First-principles data

| Crystal | Symmetry | System | Functional | Remark | Result |
|---|---|---|---|---|---|
| CsRb3Zn2Sn2 | Pm, monoclinic | Ga on the Zn site (Ga_Zn), sublattice concentration 1/8 | r2SCAN+D3(BJ)-ATM | doubtful: it includes the strain energy of another functional's geometry | substitutional energy 0.17 eV |
| CaSc4Ni5 | P4/mmm, tetragonal | - | MACE-MPA-0 (machine-learned potential) | - | bulk modulus K 92 GPa |
| SnReS4 | Pmma, orthorhombic | two-dimensional crystal, 2 ML | LDA | - | work function 3.57 eV |
| galena (PbS) | - | Sb on the S site (Sb_S), doped with 6.25% antimony | r2SCAN+rVV10 | doubtful: the k-mesh, or the interpolation on it, may be too coarse | average distance from the dopant site to its 6 nearest neighbors 3.042 Å |
| Rb2AgNbS4 | Fddd | (010) surface, 13.5 Å film | r2SCAN | - | E_vac − E_VBM 5.01 eV |
| Co4NiCu2(11-20) slab | R-3m, rhombohedral | film 4.9 angstroms in thickness | PBEsol | - | total magnetic moment per atom 1.03 μB per atom |
| Au5Sn | R32, rhombohedral | Ta on the Au site (Ta_Au) (next to 10 Au and 2 Sn), sublattice concentration 1/20 | vdW-DF-cx | doubtful: it includes the strain energy of another functional's geometry | substitutional energy 0.57 eV |
| W2ReO9 | Cmmm, orthorhombic | - | r2SCAN | - | electronic density of states near the Fermi level (within about 0.4 eV) 0.152 states/eV per atom |
| CrSnO2 | P63/mmc, hexagonal | Pb on the Sn site (Pb_Sn), sublattice concentration 1/8 | PBEsol+DMFT | - | largest paramagnetic-state d-shell local moment at long times 2.940 μB; largest equal-time local magnetic moment of any d shell 3.077 μB |
| HfGe3O8 | C2/m, monoclinic | neutral O vacancy defect (Vac_O) (site 3 of 3), cell size N_atoms = 36 | r2SCAN | - | average outward breathing displacement of the defect's nearest neighbours 0.020 Å; maximum host-atom displacement 0.370 Å |
| SbTeSe(100) slab | C2/m, monoclinic | film 12.5 angstroms in thickness | PBEsol | - | surface energy σ 0.18 J/m² |
| TiMn3 | P3m1, trigonal | neutral Mn vacancy defect (Vac_Mn) (site 4 of 5), cell size N_atoms = 36 | PBEsol | - | electronic density of states near the Fermi level (within about 0.4 eV) 1.288 states/eV per atom; near-EF spin polarization 1.99 %; M_tot per cell 9.202 μB; maximum atom-resolved spin moment 2.813 μB |
| Bi3Sb3O3AsS5 | Cm | far pair | rVV10 | doubtful: the cells may differ in a second way, such as a distortion that only some of them made, so their differences needn't come from the stated change | energy change ΔE on forming the pair from isolated defects 0.746 eV |
| MgCoZn12(100) slab | C2/m, monoclinic | film 10.4 angstroms in thickness | HSE06 | - | calculated VBM–CBM gap 0.00 eV |
| La6Sn3O2 | I4/mmm | - | PBEsol | - | min. optical phonon freq. at Γ (imag. as negative) 39.91 cm^-1 |
| 4Ha-TaSe2 | - | Sb on the Ta site (Sb_Ta) (site 1 of 3), sublattice concentration 1/12 | PBEsol | - | electronic density of states near the Fermi level (within about 0.4 eV) 0.625 states/eV per atom |
| ordered Zn0.2Cd0.8S | I-4, tetragonal | - | PET-MAD-S 1.6 (machine-learned potential) | - | C44 27.88 GPa; largest normal-mode wavenumber at the simulation cell's Brillouin-zone center 305.7 cm^-1; Voigt-Reuss-Hill Poisson ratio ν_VRH 0.367; longitudinal sound speed in the polycrystalline material 4.346 km/s; S-wave velocity of the polycrystalline material 1.990 km/s; θD^el 231.2 K |
| Au5Cu4Ge(110) slab | P4/mmm, tetragonal | film 8.8 angstroms in thickness | BEEF-vdW | doubtful: it includes the strain energy of another functional's geometry | surface energy σ 0.84 J/m² |
| Mg₂Zn₆S₇Se | P3m1 | boron substituting for zinc (site 3 of 6), on 1 of 18 sublattice sites | r2SCAN | - | length of lattice vector a 3.871 Å; length of lattice vector c 25.18 Å; average distance from the dopant site to its 4 nearest neighbors 2.080 Å; ΔV_atom/V_atom -1.419 % |
| clinopyroxene CaZnGe2O6(001) slab | C2/c, monoclinic | film 7.9 angstroms in thickness | HISS | - | E_vac − E_VBM 8.28 eV |
| RbFeS2(001) slab | C2/c, monoclinic | film 9.5 angstroms in thickness | MACE-MPA-0 (machine-learned potential) | - | surface energy σ 0.52 J/m² |
| GaAlNAs | P2221 | - | PET-OMAD-S (machine-learned potential) | without LO-TO splitting | highest Γ-point phonon frequency 531 cm^-1 |
| TaNO | C2/m | Na substituting for Ta (next to 4 N and 2 O), 1 in 16 | r2SCAN+rVV10 | doubtful: the cell isn't fully relaxed | substitutional energy 7.40 eV |
| Ti4Ag4Cu4Al3Ga | P-43m, cubic | - | LDA | doubtful: it includes the strain energy of another functional's geometry | formation energy -0.16 eV/atom |